S$_2$Se$_5$TeZr$_4$ [P3m1], As substitutional on S (AsS) (site 1 of 2), 1/6 substitution
functional: DFT-LDA
remark: doubtful: it includes the strain energy of another functional's geometry
substitution energy: 2.45 eV

AsLiSr(0 1 0) surface [Pnma], film thickness 4.5 Å
functional: HSE06 hybrid DFT
ionization energy: 3.24 eV

Cu$_4$La$_3$O$_2$P$_4$ [I4/mmm], neutral P on the Cu site (PCu), 26 atoms per supercell, pure elements as reference
functional: N12
remark: doubtful: it includes the strain energy of another functional's geometry
formation energy: 1.55 eV

Mo$_5$Ta(11$\bar{2}$0) surface [P$\bar{3}$m1], film thickness 8.9 Å
functional: DFT (PBEsol)
work function: 4.68 eV

Ba2Pd6GaAs [R-3m], (10-10) surface, 7.6 Å film
functional: PET-MAD-S 1.6 (machine-learned potential)
surface energy: 1.00 J/m2

AlZnZr$_2$ [I4/mmm], Ga substitutional on Al (GaAl), 1/8 substitution
functional: TM
remark: doubtful: it includes the strain energy of another functional's geometry
substitution energy: -0.44 eV

Fe3Si [P63/mmc], In substituting for Si, 16.7% In
functional: vdW-DF-cx
density of states within about 0.4 eV of the Fermi level: 0.996 states/eV per atom
spin polarisation near the Fermi level: -16.88 %
net spin moment of the cell: 34.74 μB
largest spin moment on one atom: 1.972 μB

Sn$_2$TaTi$_3$ [P$\bar{3}$m1]
functional: SevenNet-l3i5 (machine-learned potential)
bulk modulus: 115 GPa